When the band of the Ge-N stretch of N bonded to two C and Ge (the higher in wavenumber of 2 such; one mode per cell) at the reacting site after the step Hf(NEtMe)4 → Hf(NEtMe)3* + NEtMe* on bare Ge(100), with buckled dimers (p(2×2)) (1.3 nm² cell) is calculated with rev-vdW-DF2 (remark: not checked against measurements; the product may have lower forms), the I$_{IR}$ per cell (E ⊥ surface) is 2.1 km/mol.